Simulation summary

compound  symmetry  functional  result
MoMnAl  I4mm  PBEsol  elastic modulus C13 159.2 GPa; elastic modulus C33 288.6 GPa; elastic modulus C44 130.1 GPa; Poisson's ratio from the Hill-averaged bulk and shear moduli 0.262; speed of sound (longitudinal, polycrystalline) 7.024 km s⁻¹; transverse elastic wave velocity in the polycrystal 3.989 km s⁻¹
OsB (osmium monoboride)  P-6m2  PBEsol  elastic modulus C13 214.4 GPa; elastic modulus C33 845.5 GPa; elastic modulus C44 209.5 GPa; Poisson's ratio from the Hill-averaged bulk and shear moduli 0.254; speed of sound (longitudinal, polycrystalline) 6.492 km s⁻¹; transverse elastic wave velocity in the polycrystal 3.728 km s⁻¹
K3ScNb2O8  P-3m1  PBEsol  elastic modulus C13 11.15 GPa; elastic modulus C33 105.6 GPa; elastic modulus C44 14.79 GPa; Poisson's ratio from the Hill-averaged bulk and shear moduli 0.256; speed of sound (longitudinal, polycrystalline) 4.920 km s⁻¹; transverse elastic wave velocity in the polycrystal 2.819 km s⁻¹
SrMg2Pd  R3m  PBEsol  elastic modulus C13 21.76 GPa; elastic modulus C33 40.43 GPa; elastic modulus C44 15.32 GPa; intraband plasma frequency ωp (isotropic average) 5.146 eV; intraband plasma frequency ωp (E ∥ ab) 5.593 eV; intraband plasma frequency ωp (E ∥ c) 4.108 eV
MgRuGa  I4mm  HSE06  elastic modulus C13 53.20 GPa; elastic modulus C33 89.54 GPa; elastic modulus C44 73.70 GPa; Poisson's ratio from the Hill-averaged bulk and shear moduli 0.205; speed of sound (longitudinal, polycrystalline) 5.033 km s⁻¹; transverse elastic wave velocity in the polycrystal 3.065 km s⁻¹
HgZn2S3  R3m  LDA  elastic modulus C13 52.18 GPa; elastic modulus C33 137.3 GPa; elastic modulus C44 20.54 GPa; Poisson's ratio from the Hill-averaged bulk and shear moduli 0.348; speed of sound (longitudinal, polycrystalline) 4.348 km s⁻¹; transverse elastic wave velocity in the polycrystal 2.098 km s⁻¹
Ba3Zn3SbAs2H3  R3  HSEsol  elastic modulus C13 26.61 GPa; elastic modulus C33 69.03 GPa; elastic modulus C44 40.75 GPa; Poisson's ratio from the Hill-averaged bulk and shear moduli 0.208; speed of sound (longitudinal, polycrystalline) 4.173 km s⁻¹; transverse elastic wave velocity in the polycrystal 2.533 km s⁻¹
InSiCN  P3m1  PBEsol  elastic modulus C13 80.95 GPa; elastic modulus C33 422.9 GPa; elastic modulus C44 72.59 GPa; Poisson's ratio from the Hill-averaged bulk and shear moduli 0.260; HV (empirical estimate) 14.91 GPa; speed of sound (longitudinal, polycrystalline) 7.372 km s⁻¹
WRu2Pt  P4/mmm  PBEsol  elastic modulus C13 250.7 GPa; elastic modulus C33 523.3 GPa; elastic modulus C44 262.2 GPa; intraband plasma frequency ωp (isotropic average) 5.602 eV; intraband plasma frequency ωp (E ∥ ab) 5.764 eV; intraband plasma frequency ωp (E ∥ c) 5.262 eV
TlGa4AlP6  P3m1  PBEsol  elastic modulus C13 40.33 GPa; elastic modulus C33 162.2 GPa; elastic modulus C44 39.43 GPa; Poisson's ratio from the Hill-averaged bulk and shear moduli 0.259; speed of sound (longitudinal, polycrystalline) 5.537 km s⁻¹; transverse elastic wave velocity in the polycrystal 3.156 km s⁻¹
KGaO2 (potassium metagallate)  I-42d  LDA  elastic modulus C13 56.40 GPa; elastic modulus C33 70.77 GPa; elastic modulus C44 37.79 GPa; Poisson's ratio from the Hill-averaged bulk and shear moduli 0.328; speed of sound (longitudinal, polycrystalline) 5.282 km s⁻¹; transverse elastic wave velocity in the polycrystal 2.672 km s⁻¹
Cd2MgSTe2  I-4m2  PBEsol  elastic modulus C13 38.79 GPa; elastic modulus C33 54.48 GPa; elastic modulus C44 17.47 GPa; Poisson's ratio from the Hill-averaged bulk and shear moduli 0.362; speed of sound (longitudinal, polycrystalline) 3.584 km s⁻¹; transverse elastic wave velocity in the polycrystal 1.664 km s⁻¹